compound & space group & theory & DOS within ~0.4 eV of E_F [states/eV per atom] & E − E(Cmce) [meV/atom] \\
\hline
ZrTe2 & P63/mmc, hexagonal & LDA & 0.489 & 105.6 \\